DFT results

When Mn2Se3 in R-3 is calculated with MGGAC, the density of states within about 0.2 eV of the Fermi energy is 0.577 states/eV per atom and the largest on-site spin moment is 3.556 μB. When Cu$_3$NbSeTe$_3$ in R3m, no. 160 is calculated with MACE-MPA-0+D3(BJ) (machine-learned potential), the Hill-averaged shear modulus G$_H$ is 23.29 GPa, the Young's modulus (Voigt–Reuss–Hill average) is 56.71 GPa, the C$_{11}$ is 70.29 GPa, the C$_{12}$ is 21.37 GPa, the C$_{13}$ is 15.40 GPa and the C$_{33}$ is 58.03 GPa. Measurements on unstrained Ag (phase not stated) find a band gap of 0 eV (a metal, no gap). We ran DFT-r2SCAN on body-centered cubic Ag (+3.6% uniaxial strain along [001], other dimensions held) and found that its calculated E$_g$ is 0.0 eV. When Hf$_2$KO$_6$Sc in P4/mmm, no. 123 (at 6 GPa) is calculated with DFT-r2SCAN, the calculated minimum vertical band gap is 2.537 eV.